Computed values

formula & symmetry & system & method & remark & result \\
\hline
NiCr$_{5}$Se$_{8}$ & P2/m & - & r2SCAN & - & electronic density of states near the Fermi level (within about 0.4 eV) 0.342 states/eV per atom; spin polarization near the Fermi level 9.09 %; maximum atom-resolved spin moment 3.567 Bohr magnetons \\
FeSeO$_{4}$ & Cmcm & - & r2SCAN & not the ground state & electronic density of states near the Fermi level (within about 0.4 eV) 0.152 states/eV per atom; spin polarization near the Fermi level 76.15 %; maximum atom-resolved spin moment 3.643 Bohr magnetons \\
VZr$_{3}$S$_{2}$Se$_{6}$ & P3m1 & - & r2SCAN+rVV10 & - & electronic density of states near the Fermi level (within about 0.4 eV) 0.266 states/eV per atom; spin polarization near the Fermi level 62.53 %; maximum atom-resolved spin moment 1.497 Bohr magnetons \\
HfFe2Pd9 & P4/mmm & -1% biaxial strain in the (110) plane & mTASK & - & electronic density of states near the Fermi level (within about 0.4 eV) 0.485 states/eV per atom; spin polarization near the Fermi level -20.44 %; maximum atom-resolved spin moment 3.772 Bohr magnetons \\
Al4Zr2C5 & R-3m & -1.5% biaxial strain in the (10-10) plane & PBEsol & - & electronic density of states near the Fermi level (within about 0.4 eV) 0.175 states/eV per atom; strain energy 7.073 meV per atom; average in-plane stress (tensile positive) -6.407 GPa \\
Bi$_{3}$Ba$_{2}$Au$_{8}$As & Pm & - & PBEsol & - & electronic density of states near the Fermi level (within about 0.4 eV) 0.315 states/eV per atom \\
Ga6PSb5 & Pmmm & on the lattice of In6PSb5 & WC & doubtful: the cells may differ in a second way, such as a distortion that only some of them made, so their differences needn't come from the stated change & electronic density of states near the Fermi level (within about 0.4 eV) 0.469 states/eV per atom \\
MnGaCu$_{2}$Se$_{4}$ & Fmm2 & - & SOGGA11 & - & electronic density of states near the Fermi level (within about 0.4 eV) 0.363 states/eV per atom; spin polarization near the Fermi level 66.04 %; maximum atom-resolved spin moment 3.858 Bohr magnetons \\
PbBiIn$_{2}$Zr$_{12}$ & Fm-3 & - & MVS & doubtful: the average over energy may be far from the value at the Fermi level itself, and can even change the other way & electronic density of states near the Fermi level (within about 0.4 eV) 1.140 states/eV per atom \\
InSr$_{8}$N$_{4}$ & R-3m & - & BLYP & doubtful: the average over energy may be far from the value at the Fermi level itself, and can even change the other way & electronic density of states near the Fermi level (within about 0.4 eV) 0.411 states/eV per atom \\
GeTe2 & P21/c & on the lattice of SiTe2 & LDA & - & electronic density of states near the Fermi level (within about 0.4 eV) 0.232 states/eV per atom \\
InBiSb$_{2}$Te$_{6}$ & C2 & Imm2 order with 67% unlike pairs & r2SCAN & - & electronic density of states near the Fermi level (within about 0.4 eV) 0.416 states/eV per atom \\
ReMoNb$_{2}$Se$_{8}$ & P3m1 & -1% biaxial strain in the (0001) plane & SCAN+rVV10 & - & electronic density of states near the Fermi level (within about 0.4 eV) 0.505 states/eV per atom; strain energy 3.161 meV per atom; average in-plane stress (tensile positive) -2.182 GPa \\
Ta8Te3 & R-3m & - & rev-vdW-DF2 & - & electronic density of states near the Fermi level (within about 0.4 eV) 0.995 states/eV per atom \\
Pt$_{2}$MnZr & Pmmm & +1% biaxial strain in the (001) plane & r2SCAN & not the ground state & electronic density of states near the Fermi level (within about 0.4 eV) 0.731 states/eV per atom; maximum atom-resolved spin moment 3.567 Bohr magnetons \\
TlMoOF$_{2}$ & P4/mmm & P4/mmm order & r2SCAN & - & electronic density of states near the Fermi level (within about 0.4 eV) 0.450 states/eV per atom; spin polarization near the Fermi level -42.90 %; maximum atom-resolved spin moment 0.897 Bohr magnetons \\
Ta$_{3}$Si & I-4 & - & PBEsol & - & electronic density of states near the Fermi level (within about 0.4 eV) 0.666 states/eV per atom; G$_{H}$ 89.48 GPa; isotropic Young's modulus in the Voigt–Reuss–Hill (VRH) scheme 236.3 GPa; C$_{11}$ 314.4 GPa; C$_{12}$ 201.6 GPa; C$_{13}$ 141.1 GPa \\
Mo$_{2}$NbZrN$_{4}$ & P-3m1 & - & r2SCAN & doubtful: the average over energy may be far from the value at the Fermi level itself, and can even change the other way & electronic density of states near the Fermi level (within about 0.4 eV) 0.482 states/eV per atom \\
Co$_{2}$CaGe$_{2}$ & I4/mmm & on the lattice of GdCo2Ge2 & MS0 & - & electronic density of states near the Fermi level (within about 0.4 eV) 0.360 states/eV per atom \\
ordered Hf$_{0.5}$Ti$_{0.5}$ZrO & P1 & at 4.5 GPa & r2SCAN & - & electronic density of states near the Fermi level (within about 0.4 eV) 0.317 states/eV per atom \\
GeSn$_{11}$ & P31m & - & revTPSS & - & electronic density of states near the Fermi level (within about 0.4 eV) 0.093 states/eV per atom \\
Nb$_{5}$Ba$_{2}$O$_{9}$ & P4/mmm & +2.25% biaxial strain in the (100) plane & BLYP & - & electronic density of states near the Fermi level (within about 0.4 eV) 0.218 states/eV per atom \\
CoFeBaP$_{2}$ & C2 & - & PBEsol & - & electronic density of states near the Fermi level (within about 0.4 eV) 0.564 states/eV per atom; total energy with respect to the I-4m2-ordered phase 4.246 meV per atom \\
Ni$_{8}$Pt & I4/mmm & no spin & vdW-DF-C09 & - & electronic density of states near the Fermi level (within about 0.4 eV) 2.268 states/eV per atom \\